(001)-oriented Ti2NbN3 surface in No. 139, 6.4 Å slab | DFT-LDA | work function 3.48 eV
CsCl-type CoSi in No. 221, Ru_Co, sublattice concentration 1/16 | MACE-MPA-0 (machine-learned potential) | substitution energy 0.11 eV
HfTaSe2Te2 in No. 6, Br_Se (next to 2 Hf and 1 Ta), sublattice concentration 1/8 | PBE+rVV10L | density of states within about 0.4 eV of the Fermi level 0.417 states/eV per atom
(11-20)-oriented CaGeSi surface in No. 160, 7.8 Å slab | GGA-PBE | mean distance to the nearest neighbour 2.606 Å | distance between the film's outermost nuclei 6.322 Å | shortest distance between two atoms 2.396 Å
Co2NiSi6 in I4/mmm, (100) surface, 5.6 Å film | r2SCAN+rVV10 (remark: doubtful: it includes the strain energy of another functional's geometry) | surface energy 2.05 J/m²
InSb3Se3Te3 in No. 1, Se_Sb (q = 0) (site 3 of 3), 30-atom supercell, referenced to the pure elements | PET-MAD-S 1.6+D3(BJ) (machine-learned potential) | formation energy 1.19 eV
WS2 in No. 194, V_W (q = 0), in the sulfur-rich limit, using a cell of 24 atoms | MS2 (remark: doubtful: it includes the strain energy of another functional's geometry) | formation energy 4.00 eV
rhombohedral perovskite GaLaO3 | r2SCAN meta-GGA | formation energy -2.97 eV per atom
SiO2, (0001) thin film, about 7 Å thick, with sulfur in place of the outermost oxygen | GGA-PBE | mean distance to the nearest neighbour 1.687 Å | height between the outermost atoms 8.172 Å | distance from a replaced site to the nearest atom of the rest of the film 1.944 Å
ZrRuP in Pnma, (001) surface, 7.3 Å film | GGA-PBEsol | surface energy 2.63 J/m²
NiPS3 in No. 12, V_P (q = 0), 30-atom supercell, referenced to the pure elements | PET-OMat-S (machine-learned potential) (remark: doubtful: it includes the strain energy of another functional's geometry) | formation energy 0.55 eV
ordered Sc0.5In0.5N in No. 12 | DFT-LDA (remark: doubtful) | hole mass (harmonic mean over directions) 0.588 m_e
CrB-type CaSi | r2SCAN meta-GGA | density of states within about 0.2 eV of the Fermi level 0.381 states/eV per atom | mean Fermi velocity 3.986 10⁵ m/s
TaRuNiAl in P4mm, (110) surface, 8.4 Å film | GGA-PBEsol | work function 4.51 eV
MnZrO3 in R-3 | DFT-LDA | computed widest gap near the Fermi level 1.936 eV | computed gap between filled and empty levels 1.936 eV
SnSi3 in I-42d | GGA-PBEsol (remark: doubtful: the cell and its end members may not have kept one structure) | energy of mixing from Sn and Si in the I41/amd structure 116.5 meV/atom
WSeTe in No. 186, 2D form, 2-layer slab | r2SCAN meta-GGA (remark: doubtful) | electron affinity 4.61 eV
Ge3Si3C2 in P3m1, (11-20) surface, 8.4 Å film | GGA-PBEsol | density of states within about 0.2 eV of the Fermi level 0.272 states/eV per atom
RhAl3 in P-6m2, (11-20) surface, 8.7 Å film | GGA-PBE | density of states within about 0.2 eV of the Fermi level 0.556 states/eV per atom
(110)-oriented AuCdSb surface in No. 216, 11.8 Å slab | GGA-PBE | work function 4.47 eV
Pd in Fm-3m, (111) surface, 6.7 Å film | GGA-PBE | density of states within about 0.2 eV of the Fermi level 2.381 states/eV per atom
ZrVN2 in No. 164, Ta_Zr, 1 in every 9, with -4.5% equibiaxial strain parallel to (0001) in the ordered crystal's frame | GGA-PBEsol | substitution energy 0.18 eV
(11-20)-oriented In4GaAs2Sb3 surface in No. 160, 6.7 Å slab | GGA-PBEsol | electron affinity 4.53 eV
InAl2As2Sb in No. 44, Pb_Al (next to 4 As), sublattice concentration 1/10 | HSE03 (remark: doubtful) | net spin moment of the cell 1 μB